Computed values

the aqueous cleavage of the Si-Si bond of Si(BH3⁻)(SiH3)(OH)-SiH3 (a cluster model of silicon with boron) by HF, 3 further explicit waters, etchant at 1 mol/L, direct path with no adduct
functional: ωB97M-V/C-PCM//B3LYP-D4
remark: this method missed its lab check
Gibbs free energy barrier at 25 °C (largest rise from the reactants or any preceding minimum): 103.6 kJ mol⁻¹
log10 of the Eyring rate constant per bond (s⁻¹) at 25 °C and 1 M etchant: -5.4

a-WO<sub>3</sub> surface (4.1 OH nm⁻²) representing the native oxide of tungsten, reaction O-H* + Ru(tmm)(CO)3 → O-Ru(CO)3(tmm·H)* (Ru(tmm)(CO)3 = tricarbonyl(trimethylenemethane)ruthenium), simulation cell cross-section 1.46 nm²
functional: optB88-vdW//r2SCAN+rVV10
remark: r2SCAN+rVV10 missed its lab check on barriers; one patch of a glass that a learned potential made
transition-state energy relative to the adsorbed state: 0.96 eV
apparent barrier (transition state vs. separated reactants): 0.12 eV

inward diffusion of B at the Ni/Si-terminated NiSi(111) surface, axes b < a < c, 1.3 B atoms/nm², from its most stable site on the surface to that up to 2.15 Å deep
functional: rev-vdW-DF2 + harmonic transition-state theory
remark: not checked against measurements
base-10 logarithm of the rate constant in s⁻¹ at 200 °C: 2.8
base-10 logarithm of the rate constant in s⁻¹ at 300 °C: 4.6
base-10 logarithm of the rate constant in s⁻¹ at 400 °C: 5.8

clean (110) surface of RuAl, C atom (in C2H6Al; bonded to 3 H and Al) of reacted AlMe2Cl (split into C2H6Al (on Ru) and Cl (on Al and Ru)), at a coverage of 1.00/nm²
functional: RPBE ΔSCF on r2SCAN+rVV10 geometries
remark: its lab check passed, but had no case like this; other products may be lower
C 1s binding energy (referenced to the Fermi level, calibrated to one measured line): 283.41 eV

short-circuited metal-ferroelectric-metal capacitor of P4mm KNbO<sub>3</sub>(001) with SrO-terminated SrIrO<sub>3</sub>(001) as the metal, 17-cation-layer film, NbO<sub>2</sub> termination, SrIrO<sub>3</sub> (cubic perovskite) strained to the film lattice, abrupt monodomain model
functional: PBEsol on r2SCAN+rVV10 geometries
remark: the same calculation in r2SCAN+rVV10 missed its lab check; sensitive to the k-mesh; carriers spilled into the film in r2SCAN+rVV10, so barriers and fields reflect a pinned band edge, not the interface; includes any change in the interface's bonding
change in the interfacial barrier E<sub>C</sub> − E<sub>F</sub> on ferroelectric switching (P away from minus toward the electrode): 0.46 eV

pristine W(110), bis(tert-butylimido)bis(dimethylamido)molybdenum adsorbed on a full inhibitor layer of butanal (bound by butanal → C4H7O* + ½ H2; 4.0 per nm²), less one molecule per cell,, simulation cell cross-section 1.48 nm²
functional: rev-vdW-DF2//r2SCAN+rVV10
remark: not checked against measurements
E<sub>ads</sub> of the molecule (negative = bound): -0.88 eV

180° polarization domain wall on (31-40) in wurtzite-structure AlP, stepped IDB* (a kink each 3½ cells), propagating through movement of those kinks
functional: r2SCAN+rVV10
mean Al bond length inside a domain: 2.368 angstrom
mean bond distance around Al atoms at the domain wall: 2.362 angstrom
average Al bond length in the activated state for wall propagation: 2.358 angstrom

gas-phase reaction SiH3(NsBu2) → SiH(NsBu2) + H2
functional: ωB97M(2)//PBE0-D3(BJ)
reaction enthalpy at 298 K: 145.6 kJ mol⁻¹

amorphous SiO<sub>2</sub> with 4.1 OH per 100 Å² of surface, full inhibitor layer of butylamine (bound by BuNH2 + OH* → C4H10N* + H2O), in-plane cell area 1.45 nm², areal density of 3.4 molecules/nm²
functional: r2SCAN+rVV10
remark: this method missed its lab check on layers' densities and losses; one patch of a glass that a learned potential made; the full layer is unfavourable at 200 °C and 100 Pa; the slab has a lower form; this layer may not form
average reaction energy per molecule: 0.21 eV
reaction energy for re-adsorption of the most weakly bound molecule: 0.36 eV

amorphous Ga-Zn oxide (Ga:Zn = 1:1), Zn atom (bonded to 4 O; 3.71 Å from the defect) at an O vacancy holding one H (charge +1; as H on metal; the missing O was bonded to 2 Ga and 1 Zn; nearest metals Zn at 1.9 Å, Ga at 2.1 Å, Ga at 2.2 Å, Ga at 3.2 Å and Zn at 3.2 Å)
functional: LAK on r2SCAN geometries
remark: such values missed their lab check; a learned potential made the glass
⁶⁷Zn quadrupole coupling C_Q (eQV_zz/h): 21.6 MHz

cubic germanium (Ge) (Fd-3m), strained along the (111) plane normal, no lateral cell relaxation
functional: r2SCAN
frequency of the softest non-translational phonon mode in a small supercell under 15% tensile strain (negative values denote imaginary modes): 2.19 THz

AlN, layered hexagonal, buckling suppressed by constraint, cation-site dopants Mg (16.7%) and Zr (16.7%), relaxed lattice parameters and positions (zero stress), one Al<sub>32</sub>Mg<sub>8</sub>Zr<sub>8</sub>N<sub>48</sub> SQS, no configurational averaging
functional: r2SCAN
remark: not checked against measurements
energy above the wurtzite phase: 111.4 meV per formula unit

amorphous InGaZnO<sub>4</sub> with a low mass density of 5.53 g cm⁻³, O atom (bonded to 1 In and 2 Ga; 2.64 Å from the defect) at an O vacancy holding one H (charge +1; as H on metal; the missing O was bonded to 2 In and 1 Ga; nearest metals Ga at 2.0 Å, In at 2.1 Å, In at 2.7 Å, Ga at 3.0 Å and Zn at 3.3 Å)
functional: HSE06 on r2SCAN geometries
remark: such values missed their lab check; a learned potential made the glass
C_Q (e²qQ/h) of ¹⁷O: 5.36 MHz

tetragonal BaNi<sub>2</sub>P<sub>4</sub>, r²SCAN geometry
functional: LAK + Boltzmann transport with a constant mean free path
remark: the same calculation in r2SCAN missed its lab check
ordinary low-field Hall coefficient R<sub>H</sub> for B ∥ a at 295 K (negative for electrons): 5.15 ×10⁻¹⁰ m³/C
weak-field ordinary Hall constant at 295 K for a c-axis field (positive if hole-like): 4.39 ×10⁻¹⁰ m³/C
ordinary R<sub>H</sub> at 295 K (low-field limit, directional average, negative if electron-like): 4.89 ×10⁻¹⁰ m³/C

wurtzite CoO(0001) with 5.7 bridging OH per nm² (a model of native cobalt oxide), reaction Ru(tmm)(CO)3 → C7H5O3Ru* + H* (by C-H scission, and then H2O leaves to the gas; Ru(tmm)(CO)3 = tricarbonyl(trimethylenemethane)ruthenium) at a full inhibitor layer of acetylacetone (enol) (bound by Hacac + OH* → C5H7O2* + H2O; 2.8 per nm²), less one molecule per cell,, surface cell area 1.40 nm², p = 10 Pa
functional: transition-state theory on HSE06-D3(BJ)//r2SCAN+rVV10
remark: not checked against measurements; an unconfirmed saddle; other bonds change too; with estimated vibrations
log10 of the net rate per site in s⁻¹ at 150 °C, ignoring competing reactions: -6.3
log10 of the net rate per site in s⁻¹ at 250 °C, ignoring competing reactions: -4.5
log10 of the net rate per site in s⁻¹ at 350 °C, ignoring competing reactions: -3.3

MoCl4 adsorbed on Mo(110) precovered with 10.7 O per nm², 1.12 nm² cell
functional: optB88-vdW//rev-vdW-DF2
remark: the same calculation in rev-vdW-DF2 missed its lab check on clean surfaces; it may split as it lands; a ligand has nearly left the adsorbed molecule; an adsorbed state may be short-lived; the layer has a lower arrangement that the search missed
change in adsorption energy relative to the clean surface (positive = weaker binding): 2.94 eV